PBE run on SnSi3 [P3m1, No. 156], (11-20)-oriented surface, d_slab = 8.1 Å, hydrogen termination finished: surface energy relative to the bulk and H2 molecules = 0.097 J/m²
PBEsol run on ScHfSi [P63/mmc], (11-20) surface, 4.7 Å film finished: mean distance to the nearest neighbour = 2.828 Å, distance between the film's outermost nuclei = 3.114 Å, shortest distance between two atoms = 2.824 Å